Pd5Sb2 (C2/m)
functional: r2SCAN meta-GGA
ρλ along the worst axis: 17.4 ×10⁻¹⁶ Ω m²

tetragonal intermetallic WMo4Cr (P4/mmm)
functional: r2SCAN meta-GGA
ρλ along the worst axis: 9.52 ×10⁻¹⁶ Ω m²
spin polarization P of the electric current: -32 %

tetragonal intermetallic LaMgPd6 (P4/mmm)
functional: r2SCAN meta-GGA
ρλ along the worst axis: 15.0 ×10⁻¹⁶ Ω m²

monoclinic chromium tetraphosphide (C2/m)
functional: r2SCAN meta-GGA
ρλ along the worst axis: 91.5 ×10⁻¹⁶ Ω m²

orthorhombic magnesium iridium boride (Mg2Ir2B) (Cmmm)
functional: r2SCAN meta-GGA
ρλ along the worst axis: 31.1 ×10⁻¹⁶ Ω m²

monoclinic intermetallic CaPtSn2 (P2_1/m)
functional: r2SCAN meta-GGA
ρλ along the worst axis: 28.2 ×10⁻¹⁶ Ω m²

orthorhombic strontium palladium arsenide (Sr3Pd4As4) (Pmmm)
functional: r2SCAN meta-GGA
ρλ along the worst axis: 35.5 ×10⁻¹⁶ Ω m²

TiCoIr6 (P4/mmm)
functional: r2SCAN meta-GGA
ρλ along the worst axis: 13.8 ×10⁻¹⁶ Ω m²

NiZnAl4 (I41/amd)
functional: r2SCAN meta-GGA
ρλ along the worst axis: 11.3 ×10⁻¹⁶ Ω m²

Sr2Ru2Ge2C (C2/m)
functional: r2SCAN meta-GGA
ρλ along the worst axis: 56.0 ×10⁻¹⁶ Ω m²

La4Bi2SbAs (P2/m)
functional: r2SCAN+rVV10
ρλ along the worst axis: 242 ×10⁻¹⁶ Ω m²

La2PdP2 (P63/mmc)
functional: r2SCAN meta-GGA
ρλ along the worst axis: 170 ×10⁻¹⁶ Ω m²

orthorhombic intermetallic Y4NiPt3 (Pmm2)
functional: r2SCAN meta-GGA
ρλ along the worst axis: 27.6 ×10⁻¹⁶ Ω m²

tetragonal intermetallic Ca2ZnIn5 (I4/mmm)
functional: r2SCAN meta-GGA
ρλ along the worst axis: 13.1 ×10⁻¹⁶ Ω m²

tetragonal intermetallic Zr2PdGa (P4/mmm)
functional: r2SCAN meta-GGA
ρλ along the worst axis: 14.3 ×10⁻¹⁶ Ω m²

monoclinic sodium cerium tin selenide (Na2CeSnSe4) (P2/m)
functional: r2SCAN+rVV10
ρλ along the worst axis: 91.6 ×10⁻¹⁶ Ω m²
spin polarization P of the electric current: -27 %

tetragonal calcium copper arsenide (Ca2Cu6As5) (I4/mmm)
functional: r2SCAN meta-GGA
ρλ along the worst axis: 31.3 ×10⁻¹⁶ Ω m²

rhombohedral intermetallic Y2Ir3Al (R-3m)
functional: r2SCAN meta-GGA
ρλ along the worst axis: 20.7 ×10⁻¹⁶ Ω m²

orthorhombic intermetallic Ca6IrAg5 (Cmmm)
functional: r2SCAN meta-GGA
ρλ along the worst axis: 15.3 ×10⁻¹⁶ Ω m²

orthorhombic intermetallic MgPd5 (Cmmm)
functional: r2SCAN meta-GGA
ρλ along the worst axis: 13.5 ×10⁻¹⁶ Ω m²

Ti4WRh3 (P4/mmm)
functional: r2SCAN meta-GGA
ρλ along the worst axis: 26.7 ×10⁻¹⁶ Ω m²

hexagonal scandium silicide (Sc5Si3) (P6_3/mcm)
functional: r2SCAN meta-GGA
ρλ along the worst axis: 35.0 ×10⁻¹⁶ Ω m²

tetragonal intermetallic NbZnGaAl (I-4m2)
functional: r2SCAN meta-GGA
ρλ along the worst axis: 16.4 ×10⁻¹⁶ Ω m²

Nb2CuGa (P4/mmm)
functional: r2SCAN meta-GGA
ρλ along the worst axis: 20.2 ×10⁻¹⁶ Ω m²